DFT results

r²SCAN-D4//ωB97X-D3(BJ) predicts that the prereaction complex for the ligand exchange RhCl(CO)2(g) + SiF4(g) → RhF(CO)2(g) + SiClF3(g) (total electron spin 0) (remark: not checked against measurements) has a H(298 K) − ΣH(free reactants, 298 K) of -39.0 kJ/mol.
ωB97M-V//ωB97X-D3(BJ) gives the reactant complex of the gas-phase ligand exchange Ti(N(CH3)2)2Cl2 + Al(CH3)3 → Ti(N(CH3)2)2(CH3)Cl + Al(CH3)2Cl (total electron spin 0) (remark: not checked against measurements) a H(298 K) − ΣH(free reactants, 298 K) of -71.2 kJ/mol.
ωB97M-V//ωB97X-D3(BJ) predicts that the product complex of the vapor-phase ligand redistribution TaHI4 + SiH4 → TaH2I3 + SiH3I (total electron spin 0) (remark: not checked against measurements) has a H(298 K) − ΣH(free reactants, 298 K) of 27.7 kJ/mol.
r²SCAN-D4//ωB97X-D3(BJ) predicts that the reactant complex of the gas-phase oxidative addition Ir(Me-amd)(CO)2 + SiH2Cl2 → Ir(Me-amd)(SiH2Cl)Cl(CO)2 (singlet; Me-amd: N,N'-dimethylacetamidinate) (remark: not checked against measurements) has a H(298 K) − ΣH(free reactants, 298 K) of -21.7 kJ/mol.
PW6B95-D3(BJ)//ωB97X-D3(BJ) predicts that an intermediate formed when WH2(O)Cl2 undergoes gas-phase ligand exchange with BH3 to yield WH3(O)Cl and BH2Cl (S = 0, new bonds formed and old bonds not yet broken) (remark: not checked against measurements) has a H(298 K) − ΣH(free reactants, 298 K) of -95.2 kJ/mol.
PW6B95-D3(BJ)//ωB97X-D3(BJ) gives the post-reaction complex of the silylation MoOF4 + SiH2Cl2 → MoO(SiHCl2)F3 + HF in the gas phase (total electron spin 0) (remark: not checked against measurements) a H(298 K) − ΣH(free reactants, 298 K) of 61.7 kJ/mol.
PBE0-D3(BJ)//ωB97X-D3(BJ) gives the reactant complex of the gas-phase abstraction Cu(P(CH3)3)(acac) + CH3 → Cu(CH3C(O)CHC(CH2)O)(P(CH3)3) + CH4 (doublet; acac: acetylacetonate) (remark: not checked against measurements) a H(298 K) − ΣH(free reactants, 298 K) of -64.6 kJ/mol.
PW6B95-D3(BJ)//ωB97X-D3(BJ) gives an intermediate of the gas-phase protolysis Ru(C2H5)Cp(CO)2 + H2O2 → Ru(OOH)Cp(CO)2 + C2H6 (singlet, in which the incoming O or N is bound to a CO's carbon) (remark: not checked against measurements) a H(298 K) − ΣH(free reactants, 298 K) of 19.5 kJ/mol.
ωB97M-V//ωB97X-D3(BJ) gives the reactant complex of the gas-phase protolysis Sc(acac)3 + HI → Sc(acac)2I + Hacac (singlet; Hacac: acetylacetone (enol), acac: acetylacetonate) (remark: not checked against measurements) a H(298 K) − ΣH(free reactants, 298 K) of -17.1 kJ/mol.
r²SCAN-D4//ωB97X-D3(BJ) gives the post-reaction adduct of the vapor-phase protonolysis Al(N(CH3)2)3 + CH3SH → Al(N(CH3)2)2(CH3S) + HN(CH3)2 (total electron spin 0) (remark: not checked against measurements) a H(298 K) − ΣH(free reactants, 298 K) of -134.0 kJ/mol.
PBE0-D3(BJ)//ωB97X-D3(BJ) predicts that the product complex of the vapor-phase ligand redistribution SiH3N(CH3)2 + BBr3 → SiH2BrN(CH3)2 + BHBr2 (total electron spin 0) (remark: not checked against measurements) has a H(298 K) − ΣH(free reactants, 298 K) of -151.8 kJ/mol.
PBE0-D3(BJ)//ωB97X-D3(BJ) gives an intermediate of the gas-phase oxidative addition Ru(Me-amd)2(CO) + CH4 → RuH(Me-amd)2(CH3)(CO) (singlet, with both the old and the new bonds; Me-amd: N,N'-dimethylacetamidinate) (remark: not checked against measurements) a H(298 K) − ΣH(free reactants, 298 K) of -5.2 kJ/mol.
ωB97M-V//ωB97X-D3(BJ) predicts that an intermediate formed when Mo(CH3)3F3 undergoes gas-phase ligand exchange with Al(CH3)3 to yield Mo(CH3)4F2 and Al(CH3)2F (S = 0, new bonds formed and old bonds not yet broken) (remark: not checked against measurements) has a H(298 K) − ΣH(free reactants, 298 K) of -88.9 kJ/mol.
PW6B95-D3(BJ)//ωB97X-D3(BJ) predicts that the reactant complex of the gas-phase reaction MoO2Br2 + Si(NH2)(OSiH3)3 → MoO(OSi(OSiH3)3)(NH2)Br2 (singlet; second reactant: a molecular model of an amino group on oxide; surface modeled: silicon oxynitride) (remark: not checked against measurements) has a H(298 K) − ΣH(free reactants, 298 K) of -88.9 kJ/mol.
PW6B95-D3(BJ)//ωB97X-D3(BJ) gives the prereaction complex for the ligand exchange RuHCl(CO)3(g) + SiH4(g) → RuH2(CO)3(g) + SiH3Cl(g) (total electron spin 0) (remark: not checked against measurements) a H(298 K) − ΣH(free reactants, 298 K) of -42.2 kJ/mol.
PW6B95-D3(BJ)//ωB97X-D3(BJ) gives the entrance-channel complex of the gas-phase In(NH2)2F + NH3 → In(NH2)3 + HF protolysis (total electron spin 0) (remark: not checked against measurements) a H(298 K) − ΣH(free reactants, 298 K) of -83.4 kJ/mol.
PBE0-D3(BJ)//ωB97X-D3(BJ) gives the Al(CH3)2Cl···Br pre-reaction complex for gas-phase abstraction leading to Al(CH2)(CH3)Cl + HBr (multiplicity = 2) (remark: not checked against measurements) a H(298 K) − ΣH(free reactants, 298 K) of -128.1 kJ/mol.
PBE0-D3(BJ)//ωB97X-D3(BJ) gives an intermediate formed when GaHF2 undergoes gas-phase ligand exchange with BH3 to yield GaH2F and BH2F (S = 0, new bonds formed and old bonds not yet broken) (remark: not checked against measurements) a H(298 K) − ΣH(free reactants, 298 K) of -109.0 kJ/mol.
ωB97M-V//ωB97X-D3(BJ) gives an intermediate formed when CuCl undergoes gas-phase ligand exchange with Ga(CH3)3 to yield Cu(CH3) and Ga(CH3)2Cl (S = 0, new bonds formed and old bonds not yet broken) (remark: not checked against measurements) a H(298 K) − ΣH(free reactants, 298 K) of -125.2 kJ/mol.
PBE0-D3(BJ)//ωB97X-D3(BJ) gives the entrance-channel complex of the gas-phase Hf(OH)Cl3 + H2O → Hf(OH)2Cl2 + HCl protolysis (total electron spin 0) (remark: not checked against measurements) a H(298 K) − ΣH(free reactants, 298 K) of -61.4 kJ/mol.
PBE0-D3(BJ)//ωB97X-D3(BJ) gives the product complex of the vapor-phase ligand redistribution RuCl4 + Zn(C2H5)2 → Ru(C2H5)Cl3 + Zn(C2H5)Cl (total electron spin 0) (remark: not checked against measurements; a ground state's spin is unsure) a H(298 K) − ΣH(free reactants, 298 K) of -224.1 kJ/mol.
r²SCAN-D4//ωB97X-D3(BJ) predicts that the reactant complex of the gas-phase abstraction Cu(Me-amd) + CH3 → Cu(CH3NC(CH2)NCH3) + CH4 (doublet; Me-amd: N,N'-dimethylacetamidinate) (remark: not checked against measurements) has a H(298 K) − ΣH(free reactants, 298 K) of -161.1 kJ/mol.
r²SCAN-D4//ωB97X-D3(BJ) predicts that the pre-reactive complex in the gas-phase insertion reaction of Ta(CH3)3Cl2 with SiHCl to give Ta(SiHClCH3)(CH3)2Cl2 (total electron spin 0) (remark: not checked against measurements) has a H(298 K) − ΣH(free reactants, 298 K) of -84.3 kJ/mol.
r²SCAN-D4//ωB97X-D3(BJ) gives the reactant complex of the gas-phase reaction Hf(MeCp)2(CH3)2 + SiF(OH)(OSiH3)2 → Hf(OSiF(OSiH3)2)(MeCp)2(CH3) + CH4 (singlet; second reactant: a molecular model of a silanol beside a fluoride; surface modeled: silica) (remark: not checked against measurements) a H(298 K) − ΣH(free reactants, 298 K) of -27.1 kJ/mol.